Computed values

CsK2PdF5 in P4/mbm by HSE => net spin moment 0.0 Bohr magnetons per atom